monoclinic Y₆ScIn₂ (C2/m) by DFT-r2SCAN => stiffness coefficient c46 1.1 GPa
cubic HfCoCuSn (F4̄3m) by DFT-r2SCAN => stiffness coefficient c11 180 GPa, stiffness coefficient c12 137 GPa, stiffness coefficient c44 81.7 GPa
hexagonal Hf₂TaInC₂ (P6₃/mmc) by DFT-r2SCAN => worst-axis resistivity scaling figure of merit ρ_0 × λ 35.4 ×10⁻¹⁶ Ω m²
monoclinic TaPd₄Au₃ (C2/m) by DFT-r2SCAN => ε_2^inter(0.5 eV) 64, ε_2^inter(0.75 eV) 47, ε_2^inter(1 eV) 37, ε_2^inter(1.25 eV) 30, ε_2^inter(1.5 eV) 28, ε_2^inter(2 eV) 28
GeNb2O6 (R3m) by DFT-r2SCAN => per-atom electron population of the occupied O(2p) states 4.8, occupied O 2p band centre relative to the VBM -3.13 eV
orthorhombic Li₂Si₃O₇ (lithium trisilicate) (Pbcm) by DFT-r2SCAN => m_e* along b 0.53 m0, m_e* along a 0.56 m0, effective mass of electrons along the crystallographic c axis 0.58 m0
K2NaAlAs2 (Ibam) by r2SCAN+rVV10 => main component V_zz of the EFG tensor at As -8.16 ×10²¹ V/m², EFG asymmetry parameter η at the As site 0.04, absolute value of eQV_zz/h at the arsenic nucleus 61.4 MHz, highest ν_NQR(As) 30.7 MHz
Sc8BiSb2 (C2/m) by DFT-r2SCAN => nearest-neighbour bond length d(Sc–Sb) 2.99 angstrom, first-neighbor distance r(Sc–Sc) 3.04 angstrom, nearest-neighbour bond length d(Sc–Bi) 3.18 angstrom
hexagonal SrPd₂Ag₃ (P6/mmm) by DFT-r2SCAN => heat of formation -0.34 eV atom⁻¹
monoclinic BaCe₄S₈ (C2/m) by DFT-HSE06 => max abs(m) in Ce atomic spheres 0.97 Bohr magnetons
monoclinic Cu₂Mg₃(PO₄)₃ (C2/c) by r2SCAN+U => average QTAIM atomic volume of Cu 13.9 Å3, average QTAIM atomic volume of Mg 4.7 Å3, average QTAIM atomic volume of P 2.7 Å3, average QTAIM atomic volume of O 13.9 Å3
monoclinic Cr₂TiS₄ (Cm) by DFT-r2SCAN => shear modulus G 46.7 GPa, modulus of elasticity 115 GPa, lateral contraction ratio ν 0.23, calculated density 3.90 g/cm³, bulk modulus −V(∂P/∂V) 70.7 GPa, universal anisotropy 0.50